Relaxed structures from a DFT study of interstitial Cu at the threading screw (c-type) dislocation in ZnO (P63mc)

They can include metastable forms and reference structures, such as a clean host or a free molecule. Learned potentials proposed many of the starting structures, and made any amorphous part.

The host after the guest has left (336 O and 336 Zn atoms), relaxed in r2SCAN:
672
Lattice="17.7143 -19.567 2.6031 20.9673 19.567 -2.603 0 0 10.4225" pbc="T T T"
O 27.65 12.107 -1.49
O 18.033 12.125 -1.401
O 16.425 14.919 -1.405
O 21.225 12.137 -1.269
O 24.442 12.134 -1.299
O 19.611 14.975 -1.179
Zn 14.748 10.268 -1.054
O 22.841 14.955 -1.118
Zn 27.702 10.23 -0.91
Zn 16.364 13.043 -0.872
O 21.24 17.773 -0.883
Zn 16.379 7.496 -0.84
Zn 26.059 7.463 -0.756
Zn 17.988 10.263 -0.789
Zn 19.589 7.456 -0.652
Zn 21.211 10.263 -0.672
Zn 24.451 10.258 -0.71
Zn 26.09 13.037 -0.708
Zn 19.592 13.076 -0.659
Zn 17.965 4.664 -0.556
Zn 22.825 7.462 -0.621
Zn 22.836 13.053 -0.604
Zn 17.942 15.89 -0.601
Zn 24.437 4.671 -0.489
Zn 21.196 4.672 -0.447
Zn 21.213 15.85 -0.437
Zn 19.582 1.889 -0.201
Zn 22.792 1.892 -0.173
O 5.138 4.658 -0.121
Zn 17.914 -0.894 0.123
Zn 21.163 -0.9 0.134
Zn 34.038 0.836 0.112
Zn 1.892 0.896 0.065
Zn 5.127 0.887 0.08
Zn 37.329 0.877 0.083
O 8.306 4.783 0.085
Zn 14.581 -0.89 0.2
Zn 24.386 -0.889 0.207
Zn 8.319 0.844 0.186
O 9.766 2.136 0.175
O 33.994 4.582 0.157
Zn 27.608 -0.868 0.393
O 9.99 7.471 0.43
Zn 16.333 -3.671 0.532
Zn 6.735 3.666 0.492
Zn 26.062 -3.66 0.616
O 11.644 4.657 0.614
O 11.593 10.271 0.587
O 30.956 -4.614 0.729
O 30.777 4.545 0.673
Zn 11.531 1.539 0.761
Zn 32.467 3.509 0.847
O 13.209 7.475 0.8
Zn 13.123 -3.603 0.864
Zn 9.827 3.931 0.93
Zn 8.281 6.587 0.862
O 29.246 7.396 0.923
O 14.807 10.276 0.927
Zn 27.64 -6.499 0.979
O 8.28 -4.632 1.088
Zn 29.254 -3.65 1.052
O 13.436 2 1.093
O 16.417 7.473 1.138
O 27.639 10.215 1.069
O 16.421 13.082 1.107
Zn 11.562 -6.517 1.243
O 32.773 -1.871 1.191
O 9.956 -1.732 1.2
O 27.632 4.581 1.21
O 14.822 4.701 1.156
Zn 11.535 6.536 1.23
O 26.024 7.423 1.22
O 18.021 10.273 1.188
Zn 30.862 -6.473 1.344
Zn 30.919 6.418 1.331
O 19.602 7.438 1.326
O 21.218 10.268 1.307
O 24.429 10.263 1.268
O 19.624 13.101 1.32
O 26.048 13.074 1.274
Zn 9.952 -9.343 1.379
O 5.103 -4.625 1.397
O 17.976 4.613 1.423
O 22.816 7.442 1.36
Zn 13.135 9.35 1.399
O 22.832 13.082 1.374
O 18.028 15.93 1.386
Zn 9.972 -3.707 1.507
O 29.268 1.667 1.453
O 21.196 4.621 1.534
O 24.427 4.613 1.493
Zn 29.306 9.273 1.539
O 21.238 15.895 1.543
Zn 8.35 -6.527 1.613
O 6.719 -1.822 1.571
O 35.734 -1.735 1.62
Zn 14.746 12.147 1.551
Zn 32.441 -3.675 1.7
O 3.508 -1.813 1.718
O 16.332 1.769 1.688
O 26.021 1.801 1.719
Zn 29.328 3.714 1.739
Zn 13.136 3.83 1.671
Zn 27.684 6.5 1.737
Zn 14.744 6.594 1.671
Zn 16.362 9.356 1.714
Zn 27.668 12.059 1.748
O 19.564 1.809 1.78
O 22.799 1.815 1.809
Zn 26.059 9.304 1.812
Zn 17.984 12.136 1.832
Zn 16.374 14.931 1.792
Zn 17.958 6.524 1.922
Zn 19.59 9.326 1.901
Zn 22.825 9.329 1.939
Zn 24.452 12.12 1.933
Zn 6.759 -3.751 1.998
O 1.896 0.984 2.045
Zn 16.317 3.724 2.017
Zn 21.199 6.53 2.034
Zn 24.439 6.526 1.985
Zn 21.208 12.13 1.961
Zn 19.588 14.936 2.046
O 17.91 -0.996 2.107
O 21.186 -0.979 2.118
O 5.152 0.98 2.067
O 37.311 1.011 2.057
O 33.94 1.142 2.119
Zn 26.073 3.741 2.12
Zn 22.838 14.91 2.111
Zn 3.505 -3.737 2.155
O 14.551 -1.052 2.232
O 24.461 -0.98 2.196
O 8.364 1.003 2.186
Zn 19.562 3.738 2.209
Zn 22.811 3.741 2.237
Zn 8.266 -0.933 2.273
Zn 34.018 -0.9 2.252
Zn 11.063 -0.66 2.256
Zn 14.606 0.959 2.308
O 19.599 -14.912 2.412
O 19.564 -3.757 2.389
O 22.821 -3.751 2.429
Zn 5.129 -0.961 2.425
O 27.75 -1.041 2.43
Zn 37.324 -0.939 2.436
Zn 30.427 0.429 2.357
Zn 21.234 17.69 2.357
O 16.326 -14.919 2.481
O 16.311 -3.764 2.511
Zn 1.89 -0.949 2.457
Zn 17.934 0.944 2.481
Zn 21.173 0.95 2.53
Zn 27.535 0.88 2.467
Zn 24.403 0.955 2.548
O 6.762 3.755 2.483
O 17.964 -12.137 2.613
O 21.216 -12.117 2.595
O 19.585 -9.329 2.641
O 17.956 -6.54 2.618
O 21.198 -6.528 2.576
O 26.069 -3.752 2.606
O 24.429 -12.068 2.725
O 16.341 -9.36 2.749
O 22.819 -9.302 2.685
O 24.449 -6.527 2.692
O 11.54 1.103 2.695
O 14.702 -12.153 2.794
O 14.715 -6.595 2.816
Zn 19.549 -1.835 2.826
Zn 3.519 1.83 2.781
Zn 35.689 1.836 2.814
O 32.438 3.83 2.824
O 8.351 6.57 2.839
O 26.073 -9.315 2.882
O 13.074 -3.816 2.851
Zn 16.278 -1.816 2.866
Zn 22.805 -1.831 2.867
Zn 6.731 1.825 2.903
O 9.952 3.847 2.881
Zn 17.981 -15.883 2.972
Zn 21.218 -15.887 2.972
O 13.089 -9.356 3.008
O 27.685 -6.534 2.96
Zn 26.055 -1.836 3.029
Zn 14.749 -15.911 3.115
O 11.454 -12.171 3.107
Zn 17.962 -4.633 3.134
Zn 21.187 -4.626 3.091
O 29.306 -3.777 3.053
Zn 5.112 4.636 3.1
Zn 19.602 -13.086 3.167
Zn 22.818 -13.08 3.225
Zn 19.59 -7.449 3.238
O 11.488 -6.536 3.222
Zn 24.416 -4.624 3.2
O 31.033 -1.098 3.167
Zn 9.822 1.918 3.211
O 11.597 6.5 3.212
Zn 16.373 -13.099 3.261
Zn 17.993 -10.284 3.294
Zn 21.205 -10.262 3.268
Zn 22.804 -7.426 3.28
O 30.926 -6.492 3.33
Zn 14.769 -4.696 3.322
Zn 34.145 4.664 3.335
O 30.842 6.464 3.314
Zn 24.405 -10.221 3.397
O 9.882 -9.349 3.357
Zn 16.386 -7.481 3.35
Zn 13.191 -1.953 3.415
Zn 29.331 -1.884 3.45
Zn 32.598 1.952 3.353
Zn 8.258 4.686 3.392
O 13.199 9.299 3.379
Zn 13.136 -13.133 3.496
Zn 14.762 -10.293 3.472
Zn 26.02 -7.437 3.47
Zn 27.608 -4.642 3.478
O 9.771 -3.858 3.476
O 29.245 9.283 3.519
O 14.818 12.109 3.53
Zn 13.161 -7.485 3.642
O 8.255 -6.572 3.593
O 13.13 3.579 3.639
O 14.779 6.459 3.645
Zn 9.924 7.458 3.648
Zn 27.641 -10.227 3.659
O 32.551 -3.657 3.679
O 29.072 3.873 3.657
O 27.587 6.558 3.711
O 16.405 9.287 3.692
O 27.633 12.089 3.727
Zn 11.548 -10.315 3.784
Zn 29.25 -7.417 3.781
Zn 11.545 -4.649 3.817
O 26.014 9.325 3.789
Zn 11.535 10.269 3.819
O 18.034 12.104 3.809
O 16.47 14.907 3.769
O 30.695 1.588 3.9
Zn 11.472 4.648 3.867
Zn 30.911 4.573 3.895
O 17.99 6.465 3.9
O 19.617 9.29 3.878
O 22.821 9.308 3.918
O 21.229 12.127 3.941
O 24.439 12.142 3.911
Zn 9.95 -7.489 4.008
Zn 30.864 -4.627 3.951
O 6.691 -3.66 3.988
O 11.348 -1.39 3.971
O 16.357 3.644 3.994
O 21.203 6.484 4.011
O 24.406 6.484 3.965
Zn 13.116 7.451 4.049
O 19.631 14.949 4.029
O 3.482 -3.682 4.135
O 25.994 3.663 4.106
Zn 29.312 7.417 4.132
O 22.851 14.953 4.092
O 34.153 -0.767 4.235
O 19.572 3.678 4.186
O 22.787 3.679 4.215
Zn 14.745 10.25 4.16
Zn 9.563 -2.163 4.345
Zn 32.413 -1.778 4.342
O 8.198 -0.799 4.253
O 14.589 0.837 4.305
Zn 14.672 4.613 4.347
Zn 27.69 10.213 4.308
Zn 16.37 13.032 4.331
O 21.244 17.757 4.337
Zn 8.277 -4.784 4.369
O 1.888 -0.888 4.436
O 5.084 -0.881 4.405
O 37.355 -0.872 4.412
O 27.499 0.82 4.44
Zn 12.739 1.726 4.37
Zn 16.337 7.439 4.367
Zn 17.973 10.239 4.419
O 17.914 0.888 4.457
O 21.159 0.895 4.508
O 24.371 0.885 4.524
Zn 28.886 2.148 4.499
Zn 27.564 4.789 4.511
Zn 26.022 7.49 4.461
Zn 21.201 10.254 4.54
Zn 24.436 10.27 4.503
Zn 26.086 13.046 4.504
Zn 5.111 -4.666 4.621
Zn 19.568 7.444 4.557
Zn 22.807 7.461 4.593
Zn 19.593 13.052 4.553
Zn 22.833 13.054 4.61
Zn 17.974 15.834 4.645
Zn 17.916 4.644 4.657
Zn 24.403 4.667 4.719
O 19.579 -1.876 4.807
O 22.837 -1.875 4.848
Zn 35.684 -1.857 4.828
O 3.573 1.883 4.76
Zn 16.216 1.856 4.814
O 35.827 1.938 4.783
Zn 21.17 4.664 4.764
Zn 21.222 15.836 4.78
O 17.978 -15.796 4.95
Zn 6.693 -1.881 4.895
O 16.337 -1.881 4.854
O 6.856 1.865 4.887
O 21.23 -15.812 4.952
Zn 3.493 -1.887 4.959
O 26.13 -1.87 5.015
Zn 19.523 1.88 5
Zn 22.763 1.886 5.045
Zn 25.965 1.895 5.024
O 14.726 -15.775 5.084
O 19.609 -13.03 5.144
O 17.957 -4.652 5.113
O 21.211 -4.647 5.071
O 10.186 1.884 5.142
O 5.179 4.652 5.083
O 16.358 -13.026 5.237
O 22.845 -13.024 5.206
O 21.222 -10.231 5.247
O 19.594 -7.442 5.217
O 24.475 -4.641 5.184
O 17.99 -10.255 5.271
O 16.379 -7.492 5.327
O 22.84 -7.426 5.259
O 14.784 -4.787 5.301
Zn 17.961 -0.891 5.329
Zn 21.199 -0.9 5.342
Zn 1.945 0.9 5.272
Zn 5.188 0.889 5.295
Zn 34.285 0.865 5.347
Zn 37.416 0.902 5.273
O 32.839 2.176 5.3
O 34.172 4.807 5.315
Zn 17.988 -17.725 5.374
O 14.732 -10.238 5.448
O 24.455 -10.215 5.375
O 13.322 -2.141 5.391
Zn 24.454 -0.899 5.401
Zn 14.765 -0.847 5.412
Zn 8.527 0.882 5.388
O 8.425 4.656 5.362
O 13.112 -12.997 5.466
O 26.085 -7.437 5.45
O 27.723 -4.642 5.464
Zn 19.609 -14.937 5.645
O 27.699 -10.241 5.638
O 13.097 -7.477 5.625
Zn 19.587 -3.679 5.622
O 29.511 -1.805 5.556
Zn 27.753 -0.888 5.556
O 10.007 7.458 5.628
Zn 16.384 -14.939 5.73
Zn 16.354 -3.669 5.721
Zn 22.823 -3.682 5.66
Zn 6.762 3.663 5.724
Zn 18.004 -12.136 5.847
Zn 21.214 -12.115 5.827
O 11.489 -10.283 5.765
O 29.323 -7.446 5.763
Zn 17.989 -6.485 5.843
Zn 21.206 -6.478 5.81
O 11.444 -4.664 5.814
Zn 31.03 1.471 5.791
O 11.638 4.654 5.839
O 11.593 10.26 5.797
Zn 19.604 -9.301 5.873
Zn 22.812 -9.282 5.923
Zn 24.435 -6.474 5.926
O 30.967 -4.656 5.932
Zn 26.056 -3.671 5.856
O 30.797 4.635 5.894
Zn 14.785 -12.124 6.01
Zn 24.404 -12.088 5.973
Zn 16.402 -9.343 5.981
O 9.876 -7.484 5.991
Zn 11.552 -1.554 5.967
O 13.199 7.455 6.025
Zn 26.038 -9.292 6.114
Zn 14.806 -6.593 6.066
Zn 13.26 -3.936 6.142
Zn 9.97 3.587 6.071
Zn 32.632 3.949 6.099
Zn 8.34 6.499 6.056
O 29.231 7.455 6.118
O 14.804 10.264 6.137
Zn 13.16 -9.348 6.236
Zn 27.654 -6.482 6.183
Zn 29.273 -3.68 6.218
Zn 11.555 -12.161 6.344
O 8.261 -4.71 6.344
O 9.649 -2.009 6.29
O 32.608 -1.847 6.338
O 14.801 4.62 6.319
O 16.4 7.448 6.343
O 27.645 10.272 6.289
O 16.434 13.047 6.308
Zn 11.551 -6.542 6.424
O 13.124 1.716 6.437
O 26.009 7.472 6.439
O 18.018 10.254 6.396
O 29.094 1.925 6.451
O 27.601 4.685 6.482
Zn 11.523 6.507 6.468
Zn 30.905 6.509 6.532
O 19.602 7.438 6.536
O 21.217 10.273 6.519
O 24.424 10.285 6.481
O 19.624 13.099 6.533
O 26.056 13.098 6.485
Zn 9.953 -9.354 6.585
Zn 30.859 -6.503 6.581
O 5.105 -4.615 6.602
O 17.975 4.622 6.64
O 22.814 7.45 6.572
Zn 13.135 9.333 6.611
O 22.834 13.093 6.588
O 18.015 15.923 6.627
Zn 13.11 3.695 6.737
O 21.199 4.625 6.744
O 24.419 4.624 6.699
Zn 32.494 -3.756 6.817
O 35.724 -1.81 6.813
Zn 30.888 -1.085 6.826
O 16.362 1.816 6.811
Zn 14.732 6.519 6.843
Zn 29.307 9.323 6.751
Zn 14.746 12.136 6.758
O 21.238 15.897 6.758
Zn 8.339 -6.598 6.861
Zn 9.945 -3.84 6.867
O 3.518 -1.81 6.941
O 6.75 -1.776 6.868
Zn 29.294 3.781 6.916
Zn 16.355 9.333 6.917
O 19.572 1.817 6.982
O 22.808 1.819 7.025
O 26.05 1.799 6.995
Zn 27.678 6.589 6.971
Zn 26.063 9.353 7.029
Zn 17.994 12.113 7.045
Zn 16.388 14.869 7.047
Zn 17.956 6.532 7.131
Zn 19.594 9.323 7.112
Zn 24.462 12.143 7.144
Zn 6.761 -3.728 7.199
Zn 16.317 3.746 7.238
Zn 21.2 6.533 7.244
Zn 24.44 6.536 7.194
Zn 22.828 9.337 7.15
Zn 21.214 12.135 7.174
O 18.054 -17.664 7.35
O 17.94 -0.981 7.317
O 21.197 -0.974 7.325
O 1.956 0.977 7.254
O 5.203 0.99 7.279
O 34.349 0.963 7.311
O 37.435 0.98 7.255
Zn 26.065 3.744 7.324
Zn 19.592 14.935 7.265
Zn 22.848 14.924 7.324
Zn 3.511 -3.735 7.375
O 14.721 -1.015 7.413
O 24.45 -0.982 7.383
Zn 34.036 -0.988 7.45
O 8.554 1.045 7.421
Zn 19.565 3.743 7.412
Zn 8.467 -0.963 7.494
Zn 12.024 0.629 7.481
O 31.383 0.786 7.491
Zn 14.814 0.923 7.505
Zn 22.813 3.744 7.451
O 19.635 -14.904 7.625
O 22.832 -3.751 7.64
O 19.583 -3.749 7.603
O 27.738 -0.995 7.566
Zn 37.308 -0.96 7.625
Zn 27.772 0.984 7.605
Zn 21.22 17.703 7.557
O 16.383 -14.89 7.708
O 16.33 -3.759 7.712
Zn 1.892 -0.952 7.671
Zn 5.141 -0.948 7.652
Zn 17.945 0.959 7.677
Zn 21.18 0.954 7.736
Zn 24.426 0.951 7.746
O 6.784 3.756 7.703
O 17.996 -12.12 7.825
O 21.242 -12.119 7.807
O 17.973 -6.534 7.824
O 21.212 -6.53 7.788
O 26.084 -3.739 7.835
O 24.476 -12.115 7.948
O 19.603 -9.325 7.852
O 22.841 -9.316 7.9
O 24.456 -6.524 7.904
O 11.54 -1.133 7.912
O 14.767 -12.066 7.989
O 16.372 -9.328 7.959
O 14.739 -6.575 8.044
Zn 19.57 -1.827 8.043
Zn 3.57 1.837 7.99
O 8.369 6.579 8.032
O 26.079 -9.327 8.091
O 13.135 -3.86 8.093
Zn 16.356 -1.829 8.14
Zn 22.811 -1.83 8.078
Zn 6.826 1.809 8.052
Zn 35.894 1.829 8.099
Zn 32.872 1.94 8.054
O 10.019 3.798 8.06
O 32.502 3.83 8.081
Zn 18.018 -15.877 8.187
Zn 21.25 -15.885 8.182
O 13.101 -9.326 8.218
O 27.681 -6.553 8.159
O 29.298 -3.824 8.185
Zn 26.052 -1.796 8.211
Zn 14.784 -15.885 8.307
O 11.476 -12.12 8.332
Zn 17.983 -4.631 8.336
Zn 21.201 -4.629 8.304
Zn 5.136 4.631 8.323
Zn 19.623 -13.081 8.379
Zn 22.838 -13.089 8.442
Zn 19.602 -7.447 8.45
O 11.486 -6.508 8.408
Zn 24.428 -4.62 8.419
Zn 13.265 -1.93 8.439
O 11.597 6.516 8.448
Zn 16.396 -13.071 8.464
Zn 18.009 -10.273 8.509
Zn 21.219 -10.265 8.48
Zn 22.816 -7.435 8.491
Zn 8.325 4.681 8.528
O 30.837 6.442 8.518
Zn 24.425 -10.257 8.605
O 9.883 -9.304 8.567
Zn 16.411 -7.463 8.578
O 30.916 -6.505 8.558
Zn 14.831 -4.691 8.608
Zn 9.907 1.939 8.625
Zn 34.214 4.659 8.611
O 13.202 9.319 8.59
Zn 13.211 -12.977 8.736
Zn 14.789 -10.229 8.691
Zn 26.019 -7.451 8.682
Zn 27.613 -4.668 8.708
Zn 29.06 -1.964 8.749
O 13.316 3.837 8.706
O 29.251 9.275 8.731
O 14.816 12.123 8.737
Zn 13.163 -7.456 8.843
O 8.302 -6.47 8.836
O 32.589 -3.791 8.792
O 9.947 -3.596 8.836
O 30.949 -1.377 8.799
O 14.832 6.551 8.824
Zn 27.643 -10.247 8.87
O 29.215 3.625 8.923
O 27.634 6.502 8.946
Zn 9.923 7.463 8.87
O 16.42 9.329 8.896
Zn 11.551 -10.26 8.997
Zn 29.24 -7.431 9
Zn 11.542 4.634 9.04
O 26.034 9.309 9.005
Zn 11.535 10.275 9.029
Zn 11.61 -4.654 9.069
Zn 30.968 4.571 9.112
O 18.008 6.482 9.113
O 19.624 9.301 9.091
O 22.827 9.31 9.129
Zn 9.966 -7.451 9.241
Zn 30.836 -4.619 9.159
O 6.72 -3.651 9.178
O 11.742 1.357 9.197
O 16.396 3.649 9.228
O 21.217 6.49 9.222
O 24.424 6.486 9.172
Zn 13.135 7.468 9.24
O 26.023 3.674 9.307
O 3.499 -3.677 9.353
O 34.074 -0.828 9.42
Zn 31.273 0.335 9.425
O 19.604 3.68 9.392
O 22.813 3.688 9.43
Zn 29.333 7.419 9.369
Zn 8.399 -4.62 9.538
O 8.479 -0.84 9.494
O 14.897 0.785 9.485
Zn 6.737 -7.436 9.559
Zn 10.314 -1.736 9.557
O 5.156 -0.891 9.63
O 37.323 -0.878 9.607
O 27.626 0.862 9.639
Zn 13.524 2.143 9.572
Zn 14.803 4.77 9.605
O 1.895 -0.893 9.65
O 18.004 0.876 9.656
O 21.195 0.891 9.715
O 24.393 0.883 9.729
Zn 27.666 4.697 9.659
Zn 5.149 -4.639 9.836
Zn 32.529 -2.097 9.761
Zn 6.849 -1.858 9.997
O 19.542 -1.878 10.024
O 3.516 1.88 9.971
O 6.754 1.88 10.04
Zn 29.034 2.078 10.005
O 16.254 -1.872 10.124
O 22.794 -1.879 10.059
Zn 35.645 -1.841 10.061
O 32.286 1.756 10.147
Zn 16.389 1.875 10.139
Zn 26.006 1.884 10.143
O 35.657 1.869 10.073
O 18.005 -15.802 10.17
O 21.251 -15.806 10.162
Zn 3.53 -1.873 10.158
O 26.024 -1.853 10.198
O 14.752 -15.803 10.302
O 17.926 -4.649 10.318
O 21.193 -4.648 10.284
O 16.358 -13.018 10.446
O 19.608 -13.022 10.358
O 22.848 -13.029 10.42
O 19.577 -7.437 10.429
O 24.462 -4.641 10.399
O 12.934 -1.898 10.37
O 17.973 -10.237 10.487
O 21.216 -10.229 10.459
O 22.832 -7.426 10.47
Zn 18.069 -17.73 10.599
O 24.45 -10.22 10.582
O 16.335 -7.45 10.553
O 14.673 -4.668 10.578
O 29.119 -1.954 10.648
O 13.127 -13.016 10.713
O 14.725 -10.234 10.669
O 26.072 -7.45 10.661
O 27.7 -4.682 10.684
O 13.079 -7.469 10.823
Zn 19.567 -3.684 10.832
Zn 16.411 -14.928 10.921
Zn 19.633 -14.928 10.856
O 27.698 -10.238 10.851
Zn 22.81 -3.686 10.871
Zn 21.22 -12.113 11.039
O 11.485 -10.283 10.977
O 29.321 -7.441 10.981
Zn 21.197 -6.48 11.021
O 11.452 -4.666 11.041
Zn 18.005 -12.123 11.057
Zn 19.599 -9.297 11.085
Zn 22.812 -9.283 11.13
Zn 17.975 -6.479 11.063
Zn 24.431 -6.474 11.134
Zn 14.8 -12.112 11.242
Zn 24.418 -12.097 11.17
Zn 16.386 -9.31 11.197
O 9.885 -7.471 11.218
Zn 26.031 -9.301 11.324
Zn 14.748 -6.511 11.264
Zn 11.551 -12.161 11.55
Zn 13.153 -9.332 11.451
O 17.974 -17.685 12.578
